Computed values

Calculations on orthorhombic CaZrO₃ with r²SCAN yield a magnitude of CQ(Zr) of 10.6 MHz and a highest NQR transition frequency for Zr of 3.05 MHz.